DFT results

Q: What does r²SCAN on a learned potential's paths give for Mg migration by the vacancy mechanism in Cu2MgO3 [Pmmn] (charge: 2, path: the easiest that leads in all three directions)?
A: The migration barrier in all three directions is 4.59 eV.

Task: estimate the r²SCAN on a learned potential's paths result for Mg migration by the interstitial mechanism in Mg2CdS3 [Fdd2] (charge: 2, path: the easiest that leads in all three directions).
Answer: migration barrier in all three directions 1.03 eV